DFT results

Compound; Space group; Case; Method; Remark; Result
Al3Li; #221; Li_i center; RPBE; not checked against measurements; defect formation energy (effective), E_f^eff, for the on-stoichiometry crystal at 300 °C 1.97 eV
In-Ga-Zn oxide (amorphous, 1:3:2 metal atomic ratio); -; "Ga atom (neighbours O at 1.82, 1.85 and 1.86 Å; nearest metal Ga at 3.04 Å; 1.83 Å from the defect) with the most spin in its sphere at an O vacancy holding one H (charge 0; as H on metal; the missing O was bonded to 1 Ga and 3 Zn; nearest metals Zn at 1.4 Å, Ga at 1.8 Å, Ga at 3.2 Å, Zn at 3.4 Å and Ga at 3.6 Å)"; r2SCAN; "a learned potential made the glass; this form is never the stable one in HSE06"; "spin-up minus spin-down s-electron count in the atomic PAW sphere 0.083 electrons; on-site p spin magnetisation within the PAW radius 0.103 electrons; d spin density integrated over the atom's PAW sphere 0.007 electrons"
(Ga, F)-codoped ZrO2 in the antipolar Pbca structure (12.5% cation and 6.25% anion substitution, respectively); -; stress-free, one quasi-random Zr28Ga4O60F4 cell; r²SCAN+rVV10; -; "effective coordination number of F 2.5; average bond length of F 2.225 Å"
monoclinic zirconium dioxide; -; C_O center, in its lowest form at each charge; HSE06; "the supercell may bias an open shell's anisotropy; not checked against measurements"; "minimum eigenvalue of the elastic dipole tensor P(q = +3), electron chemical potential at the VBM (positive for a defect that expands the host) -4.7 eV; middle principal elastic dipole moment at charge +3, Fermi level at VBM (sign convention: positive expands the crystal) 2.2 eV; most positive principal value of the elastic dipole tensor for charge state +3, Fermi level pinned at the VBM (positive for an expansive defect) 7.9 eV"
amorphous InGaZnO4 of low density (5.53 g/cm³); -; "O atom (bonded to 2 Ga and 1 Zn; 3.93 Å from the defect) at interstitial H (charge +1; as a hydroxyl; nearest metals Ga at 2.3 Å, Ga at 2.3 Å, Zn at 2.5 Å, In at 2.9 Å and In at 3.0 Å)"; LAK on r²SCAN geometries; "such values missed their lab check; a learned potential made the glass; includes a lasting rearrangement of the glass"; oxygen-17 quadrupolar coupling C_Q 4.11 MHz
isolated Zn⁰–Tc⁰ atom pair; -; lowest electronic state found, relative to the separate atoms; scalar-relativistic PBE0; not checked against measurements; "interaction energy at a separation of 0.7 Å 583.7 eV; interaction energy at a separation of 0.8 Å 342.1 eV; interaction energy at a separation of 0.9 Å 210.5 eV; interaction energy at a separation of 1 Å 133.1 eV; interaction energy at a separation of 1.1 Å 85.28 eV; interaction energy at a separation of 1.2 Å 55.15 eV"
Br-adsorbed TiN(100) (θ = 16.8 Br/nm², initially adsorbate-free surface); -; 0.71 nm² cell; r²SCAN+rVV10; "a rebuilt layer, which a real surface needn't reach; from a provisional projection; the slab may be too thin"; "avg. ICOHP(Ti–N) before modification (intact back bonds, lifted surface Ti bound to 4 added Br) -3.40 eV; bond-averaged ICOHP after modification between a lifted surface Ti bound to 4 added Br and the N neighbours to which it is still back-bonded -5.64 eV"
isolated Si⁰–Nb⁰ atom pair; -; lowest electronic state found, spin-unrestricted; scalar-relativistic r²SCAN; -; "mean-square total spin ⟨S²⟩ at a distance of 1.1 Å 3.76; mean-square total spin ⟨S²⟩ at a distance of 1.2 Å 3.76; mean-square total spin ⟨S²⟩ at a distance of 1.3 Å 3.76; mean-square total spin ⟨S²⟩ at a distance of 1.4 Å 3.76; mean-square total spin ⟨S²⟩ at a distance of 1.5 Å 3.77; mean-square total spin ⟨S²⟩ at a distance of 1.6 Å 3.77"
non-crystalline SiOₓ of composition x = 1.75 (Si40O70 cell); -; reaction Si-Si + HF → Si-F + H-Si of one molecule with one Si-Si bond, at one 2.37 Å bond picked for a low transition state, with the attacked Si bonded to 3 O and 1 Si, and the leaving Si to 3 O and 1 Si at angles of 107°, 110° and 112° to the bond; r²SCAN+rVV10; "not checked against measurements; the glass is a bond-switching model"; reactant complex energy with respect to the isolated molecule and the empty glass -0.53 eV
clean Ru(0001) surface; -; "reaction AlMe3 → C3H8Al* + H* (by C-H scission; AlMe3 = trimethylaluminium), 1.01 nm² cell, gas at 10 Pa"; transition-state theory on optB88-vdW//r²SCAN+rVV10; "r2SCAN+rVV10 missed its lab check on sticking probabilities; a lower path may exist; other bonds change too; with estimated vibrations"; "log10 of the net rate per site in s⁻¹ at 150 °C, ignoring competing reactions 4.5; log10 of the net rate per site in s⁻¹ at 250 °C, ignoring competing reactions 4.4; log10 of the net rate per site in s⁻¹ at 350 °C, ignoring competing reactions 4.4; log10 of the net rate per site in s⁻¹ at 450 °C, ignoring competing reactions 4.4"
a shorted capacitor of wurtzite Al0.67Sc0.33N (0001) between Zr-ended ZrB2(0001) electrodes; -; 8 cation planes thick, ordered alloy with zigzag chains of the rarer cation, AlB2-type ZrB2 strained to fit the film, abrupt single-domain model; TASK on r²SCAN+rVV10 geometries; "the same calculation in HSE06 missed its lab check; carriers spilled into the film in r2SCAN+rVV10, so barriers and fields reflect a pinned band edge, not the interface"; "n-type SBH (polarization away from the interface) -0.35 eV; electron SBH at the interface on the head side of the polarization vector 1.46 eV; hole Schottky barrier height with polarization pointing away from the interface 4.42 eV; E_F − E_V at the interface that the polarisation points towards 2.62 eV"
single Ge-for-Si substitution 0.6 Å under the mixed Co–Si termination of CoSi(100); -; -; rev-vdW-DF2; -; "vertical position of Ge above the clean surface's outermost atoms -0.38 Å; off-site displacement of Ge 0.26 Å; nearest-neighbor Ge–Co distance 2.28 Å; nearest-neighbor Ge–Si distance 2.67 Å; Ge Bader charge 0.18 e; maximum host-atom displacement 0.08 Å"
strontium-doped HfO2 in the polar Pca2_1 phase, Sr on 3.12% of cation sites with compensating V_O on 1.56% of O sites; -; (001) film at -3% biaxial strain, one quasi-random Hf31SrO63 cell, single domain, axis 1 the long one and 3 along the polarization as counted from fluorite; LDA; not checked against measurements; "piezoelectric coefficient e31 -0.51 C m⁻²; piezoelectric coefficient e32 -1.69 C m⁻²; piezoelectric coefficient e15 0.08 C m⁻²; piezoelectric coefficient e24 0.81 C m⁻²"
SiCl3CH3 adsorbed on Si-terminated ZrSi2(021) (axes c < a < b); -; -; rev-vdW-DF2; -; "adsorption zero-point energy difference, adsorbed minus free state 0.01 eV; q_ads (Bader) -0.06 e; work function change upon adsorption at one adsorbate per 0.92 nm² -0.11 eV; ω_max of the adsorbate (harmonic) 3039 cm^-1"
an isolated pair of neutral Be and V atoms; -; lowest electronic state found, relative to the separate atoms; scalar-relativistic LDA; not checked against measurements; "interaction energy at a separation of 0.07 Å 11601.2 eV; interaction energy at a separation of 0.1 Å 6844.7 eV; interaction energy at a separation of 0.125 Å 4815.2 eV; interaction energy at a separation of 0.15 Å 3561.9 eV; interaction energy at a separation of 0.2 Å 2121.0 eV; interaction energy at a separation of 0.25 Å 1340.5 eV"
a rearranged form of amorphous Si3N4 with NH2 and NH, after adsorbing 3.4 HCl per nm²; -; 1.16 nm² cell; r²SCAN+rVV10; "a rebuilt layer, which a real surface needn't reach; from a provisional projection; one patch of a glass that a learned potential made"; "ICOHP(Cl-Si), mean for added Cl bonded to 1 Si -7.20 eV; ⟨ICOBI⟩(Cl–Si), added Cl, CN_Si = 1 0.81"
gaseous ZnMe(CH2Ph); -; name: (benzyl)(methyl)zinc; ωB97X-D3(BJ); -; "shortest Zn–C bond length (central atom to ligand) 1.941 Å; maximum Zn–C distance (central atom to ligand) 1.959 Å; ∠C–Zn–C 178 degrees"
gold; #225; free-standing (110) nanofilm (thickness 3.06 nm), 21 atomic layers, 300 K, current along [001]; PBEsol + non-self-consistent spin-orbit coupling on rescaled r²SCAN geometries; not checked against measurements; "ballistic conductance per unit width 27.5 G₀/nm; ballistic electrical conductance divided by cross-section area 0.704 ×10¹⁵ S/m²; ratio of ballistic conductance per cross-sectional area to that of the bulk 0.797; σ/σ_bulk in the constant relaxation time approximation with τ = τ_bulk 0.670"
gaseous InMe2(dmae); -; name: (2-dimethylaminoethoxo)dimethylindium; ωB97M-V//ωB97X-D3(BJ); the ion is at best metastable; "In(5p) character of the attached electron's orbital in the anion's rearranged structure 45 %; In(5s) character of the attached electron's orbital in the anion's rearranged structure 23 %; C(2p) character of the attached electron's orbital in the anion's rearranged structure 11 %; H(1s) character of the attached electron's orbital in the anion's rearranged structure 5 %; O(2p) character of the attached electron's orbital in the anion's rearranged structure 4 %; excess-electron MO character beyond the occupied free-atom AO shells in the rearranged anion 8 %"
Si(100)-(2×1), with one H on each dimer atom, after replacing 5.1 H per nm² by I; -; reaction H(surface) + HI(g) → I(surface) + H2(g), 1.18 nm² cell; rev-vdW-DF2//r²SCAN+rVV10; r2SCAN+rVV10 missed its lab check on metals; "integral reaction energy at this coverage, averaged from zero coverage -0.89 eV; average ΔE of reaction over the coverage range from 3.4 per nm² to the present coverage -0.74 eV"
aqueous cleavage of the Si-O bond of Si(OH)2-O in the ring Si(OH)2O(Si(OH)2O) (a cluster model of strained SiO2) by HF with H3O⁺; -; 3 further explicit waters, etchant at 1 mol/L, its parts already together, an alternative to the lowest path found, associative path; PBE0-D3(BJ)/SMD//B3LYP-D4; this method missed its lab check; maximum Gibbs energy rise from the reactants or any minimum to a later transition state at 25 °C 35.1 kJ/mol
aqueous conversion of [Mn(NH3)(OH)(H2O)4]⁺ (octahedral, sextet) to [Mn(NH3)(OH)(H2O)2]⁺ (tetrahedral, sextet); -; balanced by liquid water; LC-ωPBE-D3(BJ)/SMD//B3LYP-D4 with no outer waters; not checked against measurements; Gibbs energy change under standard-state conditions at 25 °C -0.5 kJ/mol
amorphous SiO2 with 4.1 Si-CH3 per nm²; -; recoil ejection of CH3 from the surface, kick along the outward normal to the group CH3 as a whole, which has 1 C-Si bond to the surface and whose C lies 0.82 Å below the highest atom, 1.45 nm² cell at 0 K; PBEsol on r²SCAN geometries; "not checked against measurements; a learned potential made the glass"; E_removal (neutral CH3 to infinite separation, unrelaxed) 4.75 eV
electron-impact ion-pair formation from gas-phase MoO(OH) giving Mo(OH)⁺ and O⁻; -; -; r²SCAN-D4//ωB97X-D3(BJ); not checked against measurements; minimum energy thermochemically required for the reaction at 0 K 12.95 eV